Computed values

At the DFT-r2SCAN level, shear displacement of 1/3[1-100] across the (0001) slip plane in Hf (space group #194) (2% biaxial compressive strain in the plane) shows a slip vector length of 1.810 Å.

At the rev-vdW-DF2//r2SCAN+rVV10 level, the reaction RuO4 → RuO4* (between the inhibitors) at a full inhibitor layer of benzenethiol (bound by PhSH → C6H5S* + ½ H2; 5.4 per nm²), less one molecule per cell, on clean Cu(111) (slab cell with a surface area of 1.48 nm²) (remark: not checked against measurements; the inhibitors move aside, over an unknown barrier) shows a reaction energy (from the separated reactants to the adsorbed products) of -1.65 eV.

According to DFT-r2SCAN, a pair made of a vacancy on the O sublattice and a vacancy on the Sn sublattice (VO–VSn) in alpha-SnO (charge 0, atom: Sn with 4 O at 2.09 to 2.32 Å, 3.8 Å from the defect) has a Bader charge of Sn (ground state) of 1.32 e and a change in the Bader charge of Sn (from the perfect crystal) of 0.00 e.

At the rev-vdW-DF2 level, surface-bound Ti(CH3)Cl3 on silicon-terminated C54-TiSi2(111) (remark: this method missed its lab check on binding energies; some starts fell apart, so it may be short-lived) shows a harmonic free energy of adsorption at 10 Pa (200 °C) of 0.31 eV, a harmonic free energy of adsorption at 10 Pa (300 °C) of 0.58 eV and a harmonic free energy of adsorption at 10 Pa (400 °C) of 0.86 eV.

At the HSE06 (partly with r2SCAN force constants) + T-matrix and Boltzmann transport level, substitutional Nb on the Zn site (NbZn) in wurtzite ZnO (space group #186) (direction-averaged, q = +3, n_def = 1e20 cm⁻³, carrier-phonon scattering not included) (remark: the same calculation in r2SCAN missed its lab check on dopants that give free carriers; the defect's scattering is probably a little low; the change in the bonds probably reaches beyond the atoms calculated) shows a lattice thermal conductivity at 300 K (with only the defect's force-constant change) of 28.4 W/(m K).

At the LAK on r2SCAN geometries level, a Ga atom (neighbours O at 1.83, 1.89 and 1.96 Å; H at 1.57 Å; nearest metal Ga at 3.00 Å; 1.57 Å from the defect) at an O vacancy holding two H (charge +2; as one H on metal and a hydroxyl; the missing O was bonded to 1 Ga and 2 Zn; nearest metals Ga at 1.8 Å, Zn at 2.5 Å, Zn at 2.8 Å, In at 3.1 Å and Ga at 3.7 Å) in amorphous InGaZnO4 of low density (4.75 g/cm³) (remark: such values missed their lab check; a learned potential made the glass) shows a quadrupole coupling C_Q of ⁷¹Ga of 32.3 MHz and a field-gradient asymmetry η of 0.69.

At the DFT-r2SCAN level, Rh in an interstitial position (Rh_i) in monoclinic HfO2 (charge -1, atom: Rh with 4 O at 2.02 to 2.50 Å and 5 Hf at 2.55 to 2.83 Å, part of the defect) shows a Bader charge of Rh (ground state) of -0.22 e.

At the r2SCAN+rVV10 level, the etch step (*O)SiF3 + HCl(g) + NH3(g) → *OH + NH3(g) + SiClF3(g) (HCl breaking the last Si-O back bond, with NH3 as the proton's relay; once the site has reacted with 2 HF) on OH-functionalized amorphous SiO2 at 4.1 OH/nm² (at the silicon atom originally bound to fluorine at 1.56, 1.57 and 1.57 Å and to oxygen at 1.60 Å, with the 1.60 Å bond being cleaved, 1.45 nm² slab model) (remark: one patch of a glass that a learned potential made; one site of one small amorphous model; the saddle covers only a later part of the step; the surface is metastable, as it has a lower form) shows a Si-Cl distance at the transition state (a bond that the reaction forms) of 2.02 Å, a N-H distance at the transition state (a bond that the reaction forms) of 1.01 Å, a O-H distance at the transition state (a bond that the reaction forms) of 1.05 Å, a Cl-H distance at the transition state (a bond that the reaction breaks) of 4.39 Å, a N-H distance at the transition state (a bond that the reaction breaks) of 1.56 Å and a Si-O distance at the transition state (a bond that the reaction breaks) of 2.53 Å.

At the DFT-r2SCAN level, Ni solute in TaC (space group #225) (rich limits from the elemental reference phases or the onset of spontaneous vacancy formation, neglecting secondary compound phases) (remark: this method missed its lab check; this route is in doubt) shows an equilibrium activation energy of diffusion by Ta vacancies, from its most stable site (Ta-rich) of 7.30 eV and an equilibrium activation energy of diffusion by Ta vacancies, from its most stable site (C-rich) of 5.87 eV.

According to r2SCAN-D4/SMD//B3LYP-D4 with no outer waters, the aqueous conversion of [Co(C6H5O3)(H2O)4]⁺ (octahedral, quartet, ligand bound by 1 carbonyl O and 1 phenolic O) to [Co(C6H5O3)(H2O)3]⁺ (trigonal bipyramidal, quartet, ligand bound by 1 carbonyl O and 1 phenolic O) (balanced by liquid water; ligand, in any protonation state: maltolate) (remark: not checked against measurements) has a standard Gibbs energy change at 25 °C of 12.0 kJ/mol.

According to DFT-r2SCAN, a Ga atom (neighbours O at 1.85, 1.86 and 1.88 Å; nearest metal Zn at 2.87 Å; 1.78 Å from the defect) with the most spin in its sphere at an O vacancy (charge +1; the missing O was bonded to 1 In, 1 Ga and 2 Zn; nearest metals Ga at 1.8 Å, Zn at 2.0 Å, In at 2.5 Å, Zn at 2.6 Å and Ga at 3.2 Å) in a-In–Ga–Zn–O with cation ratio In:Ga:Zn = 1:1:4 (remark: not checked against measurements; a learned potential made the glass; this method's Ga and In couplings were 30 to 70% too small in two measured radicals; the isotropic part lacks core polarization; this form is never the stable one in HSE06) has an isotropic ⁶⁹Ga hyperfine coupling of 1461 MHz, a principal ⁶⁹Ga hyperfine value (smallest in size) of 1398 MHz, a principal ⁶⁹Ga hyperfine value (middle in size) of 1400 MHz and a principal ⁶⁹Ga hyperfine value (largest in size) of 1586 MHz.

At the RPBE + transition-state theory with r2SCAN vibrations level, Os2Al3 (space group I4/mmm) (0.2 at.% excess Al) (remark: the same calculation in r2SCAN missed its lab check on diffusion in compounds; a lower path may exist; uses lower magnetic states in which it wasn't relaxed) shows a Arrhenius activation energy at 300 °C of the net-transport (not tracer) diffusivity of whole formula units (in the basal plane) of 3.34 eV, a log10 of the net-transport (not tracer) diffusivity of whole formula units in cm²/s at 100 °C (in the basal plane) of -46.5, a log10 of the net-transport (not tracer) diffusivity of whole formula units in cm²/s at 300 °C (in the basal plane) of -31.6 and a log10 of the net-transport (not tracer) diffusivity of whole formula units in cm²/s at 400 °C (in the basal plane) of -27.1.

At the ωB97M-V/C-PCM//B3LYP-D4 level, the process H2O + SiCl(OSiH3)3 → HCl + Si(OH)(OSiH3)3 in the aqueous phase (pure water as a continuum only, non-dissociated solutes at 1 mol/L) (remark: checked against only a few measurements) shows a Gibbs energy of reaction at 25 °C of -14.8 kJ/mol.

At the DFT-r2SCAN level, a vacancy on the Si sublattice (VSi) in HfSi (space group #62) shows a relaxation volume (96-site supercell) of -3.0 Å³.

At the transition-state theory with Eckart tunneling on ωB97M-V//ωB97X-D3(BJ) level, the gas-phase abstraction Ir(EtCp)(chd) + OH → Ir(cyclo[CH2CHCHCHCHCH])(EtCp) + H2O (chd: 1,3-cyclohexadiene) (remark: not checked against measurements; part of the path wasn't followed, so the barrier may be higher; overstated, as the saddle lies below the reactants) shows a log10 of the reaction probability per collision (100 °C, high-pressure limit) of -0.6, a log10 of the reaction probability per collision (200 °C, high-pressure limit) of -1.2, a log10 of the reaction probability per collision (300 °C, high-pressure limit) of -1.7 and a log10 of the reaction probability per collision (400 °C, high-pressure limit) of -2.0.

At the PBEsol on HSE06 geometries level, Fe on Ga's site in wurtzite GaN (space group P63mc) (charge -1, spin 2, about Cs symmetry) (remark: not a gapped ground state in this method) shows a net spin on all the Fe atoms of 3.42 electrons, a net spin on all the Ga atoms of 0.12 electrons and a net spin on all the N atoms of 0.46 electrons.

According to DFT-r2SCAN, NiAl (space group #221) (tensile loading in the [110] direction, uniaxial stress state) has a lowest phonon frequency (over a small supercell's wavevectors without the translations, negative if imaginary, at 7.5% tensile strain) of 1.47 THz.

At the harmonic transition-state theory on r2SCAN+rVV10//rev-vdW-DF2 level, MoO2(C2H4)Cl* dissociation into MoO2Cl* and C2H4* on Mo(110) (remark: the same calculation in rev-vdW-DF2 missed its lab check on barriers) shows a log10 of the forward rate constant in s⁻¹ (200 °C) of 3.0, a log10 of the forward rate constant in s⁻¹ (300 °C) of 4.9, a log10 of the forward rate constant in s⁻¹ (400 °C) of 6.2 and a log10 of the backward rate constant in s⁻¹ (300 °C, per site at unit coverages) of 2.4.

According to PBE0-D3(BJ)//ωB97X-D3(BJ), the gas-phase dissociation AsH(OMe) → AsH + OCH3 (remark: not checked against measurements) has a bond dissociation energy at 0 K of 2.67 eV.

At the optB88-vdW//rev-vdW-DF2 level, WO(C2H5)Cl3 adsorbed on W(110) (remark: the same calculation in rev-vdW-DF2 missed its lab check; some starts fell apart, so it may be short-lived) shows a formation energy (against W(s), CH4(g), HCl(g), H2O(g) and H2(g)) of -4.11 eV.

At the transition-state theory with Eckart tunneling on CCSD(T)//ωB97X-D3(BJ) level, the gas-phase addition OsO4 + HCHO → OsO2(HCOO)(OH) (remark: not checked against measurements; may be far slower at low pressure; its basis overbinds saddles with such heavy atoms, so the barrier is probably too low) shows a log10 of the rate constant in cm³ molecule⁻¹ s⁻¹ (100 °C, high-pressure limit) of -27.6, a log10 of the rate constant in cm³ molecule⁻¹ s⁻¹ (200 °C, high-pressure limit) of -24.6, a log10 of the rate constant in cm³ molecule⁻¹ s⁻¹ (300 °C, high-pressure limit) of -22.6 and a log10 of the rate constant in cm³ molecule⁻¹ s⁻¹ (400 °C, high-pressure limit) of -21.1.

At the ωB97M-V//ωB97X-D3(BJ) level, gaseous RhBr⁻ (anion of: rhodium monobromide) shows a ground-state spin multiplicity of 2.

At the r2SCAN+rVV10 level, Mn4/Ru(0001) (lowest-energy 2D structure, lying flat) shows a shortest Mn-Mn distance within the cluster of 2.83 Å, a shortest distance to a surface Ru atom of 2.52 Å, a net Bader charge on the cluster of 1.78 e, a net Hirshfeld spin moment on the cluster of 0.0 μB and an adhesion energy against the free cluster frozen in this shape (positive if bound) of 11.58 eV.

At the DD-PBE0 level, oxygen vacancy in amorphous indium–gallium–zinc oxide (In:Ga:Zn atomic ratio 5:1:3) (remark: a learned potential made the glass; not checked against measurements) shows a standard deviation over samples of the long-range migration barrier from the deepest site (charge +2) of 0.20 eV.